DFT results

Ga2Si2O7(110) slab (C2/m), d_slab = 9.7 Å; r²SCAN; surface energy: 0.6 J/m²
B19 VPt(001) slab, d_slab = 19.0 Å; GGA-PBEsol; density of states within about 0.2 eV of the Fermi level: 1.093 states/eV per atom
Ag2MnGeS4 (I-4); OFR2; largest spin moment on one atom: 4.228 μB
TbAl2 (Fd-3m); OFR2; density of states within about 0.4 eV of the Fermi level: 1.700 states/eV per atom; spin polarisation near the Fermi level: -70.19 %; largest spin moment on one atom: 5.767 μB
stannite Cu2CdSnSe4, C replacing Se, 1 out of 16; GGA-PBEsol; calculated gap between filled and empty levels: 0.000 eV
Hf2GaN (P63/mmc); v2-sregTM; density of states within about 0.2 eV of the Fermi level: 0.300 states/eV per atom
MgTiNi (P4/nmm); r²SCAN; density of states within about 0.2 eV of the Fermi level: 0.815 states/eV per atom
WRu3CoSi5 (P4mm), (110) surface, 4.1 Å film; HISS; work function: 4.9 eV
Sr2Zn2Sb2O (P63/mmc), neutral Li at an interstitial site, 42-atom simulation cell; r2SCAN+D3(BJ); calculated widest gap near the Fermi level: 0.910 eV; calculated gap between filled and empty levels: 0.000 eV
Sc4IrNiCu2 (R-3m), Fe replacing Ni, 1 out of 4; r2SCAN+SOC; density of states within about 0.4 eV of the Fermi level: 0.626 states/eV per atom
Y3Ru2Al9 (Immm); GGA-PBEsol; density of states within about 0.4 eV of the Fermi level: 0.407 states/eV per atom
TiPd7 (I4/mmm), (100) surface, 7.7 Å film; r²SCAN; calculated band gap: 0.0 eV